First-principles data

YZrSb (P4/nmm) | DFT-HSE06 (remark: without LO-TO splitting) | highest-frequency Γ mode without LO–TO splitting: 240 cm^-1
CaAg2S2 (P-3m1) | PBEsol+D3(BJ) | electron effective mass m*: 0.17 m₀
Zr3TiN2 (Amm2) | PET-MAD-S 1.6 (machine-learned potential) | average volume per atom: 15.2 Å^3/atom
Sn2AsS (R-3m), [11-20] axis strained uniaxially by -1.2% | DFT-r2SCAN | DOS near EF (about ±0.2 eV): 0.467 states/eV per atom | ⟨vF⟩: 7.075 10⁵ m/s | E_strain: 0.411 meV/atom | uniaxial stress σ (positive in tension): -0.596 GPa
ZrGa2 (P6/mmm), +4.5% shear strain between [0001] and [11-20] | DFT (LDA) | frequency of the lowest Γ-point optical mode (negative values denote imaginary frequencies): -27.94 cm^-1
CsCd2BO3BrCl (R3) | DFT-HSE06 | calculated lowest direct bandgap: 4.729 eV
Na3InI2Cl4 (P-1) | DFT-r2SCAN | E_form: -1.60 eV per atom
GaAl2BN4 (Pm) | DD-r2SCANH | calculated lowest direct bandgap: 4.964 eV
CsKS (R-3m) | DFT-PBEsol (remark: without LO-TO splitting) | highest-frequency Γ mode without LO–TO splitting: 179 cm^-1
Au2AsPSe8 (P1) | rVV10 (remark: doubtful) | electron effective mass m*: 0.47 m₀
ZnCd3S4 (I-42m) | DFT-PBEsol (remark: doubtful) | average high-frequency dielectric constant: 6.359 | n∞ (orientational average): 2.522
Ti3Ni2Ga (P4/mmm) | DFT-HSE06 | average volume per atom: 14.2 Å^3/atom
D022 VPt3 (I4/mmm), biaxially strained by +1% in the (100) plane | DFT-r2SCAN | DOS near EF (about ±0.2 eV): 0.757 states/eV per atom | ⟨vF⟩: 4.033 10⁵ m/s | spin polarization ratio near the Fermi energy: 42.24 % | largest atomic spin magnetic moment: 1.341 Bohr magnetons | E_strain: 3.087 meV/atom | average in-plane stress (σxx + σyy)/2 (tensile > 0): 3.275 GPa [measured: unstrained VPt3 (phase not stated): ordered moment 1 μB (for V, 1.7 K, atomically ordered)]
CsMgAgSe2 (Cmme) | r2SCAN+D3(BJ) (remark: doubtful) | electron effective mass m*: 0.39 m₀
MgZnSe2 (R3m), at 1.5 GPa | DFT-PBEsol | frequency of the lowest Γ-point optical mode (negative values denote imaginary frequencies): 46.42 cm^-1 | average κL at 300 K: 10.91 W/mK | κL perpendicular to c at 300 K: 11.42 W/mK | κph ∥ c at 300 K: 9.875 W/mK | directionally averaged lattice thermal conductivity at 300 K without isotope scattering: 11.39 W/mK
CsSbSTe (R3m) | DFT-r2SCAN | E_form: -0.68 eV per atom
ordered ZnSe0.125Te0.875 (P-42m) | PET-MAD-S 1.6 (machine-learned potential) | E_form: -0.62 eV per atom
anti-NiAs-type MoH | MACE-MPA-0 (machine-learned potential) | average volume per atom: 8.7 Å^3/atom
LaYInGa (P4mm) | DFT-HSE06 (remark: doubtful: it includes the strain energy of another functional's geometry) | E_form: -0.64 eV per atom
SrScPt2Ga4 (Amm2) | DFT-r2SCAN | E_form: -0.81 eV per atom
BiSbO3 (Pna21), -3% uniaxial strain along [100] | DFT-PBEsol | frequency of the lowest Γ-point optical mode (negative values denote imaginary frequencies): 32.16 cm^-1 | average high-frequency dielectric constant: 5.724 | n∞ (orientational average): 2.393
CsRbK2S2 (P4mm) | DFT-r2SCAN | E_form: -1.23 eV per atom
YNbGa (P4/nmm), at the lattice parameters of YNbSi | DFT-PBEsol (remark: doubtful) | unscreened plasma frequency along c: 2.376 eV | ρ0λ along c: 30.67 10⁻¹⁶ Ω m²
MgZnZr2Bi2 (Imma) | optB86b-vdW (remark: doubtful: it includes the strain energy of another functional's geometry) | E_form: -0.33 eV per atom